{"compound": "monoclinic Ho₅S₇", "space_group": "C2/m, monoclinic", "method": "r2SCAN", "shear modulus [GPa]": 43.5, "Young's modulus [GPa]": 112, "Poisson ratio": 0.28, "density [g/cm³]": 6.49, "hydrostatic bulk modulus [GPa]": 85.8, "universal anisotropy index": 0.42}